HSE06 predicts that Ti2Cu3 (P4/nmm) (+2.4% biaxial strain in the (001) plane) has a calculated band gap of 0.00 eV.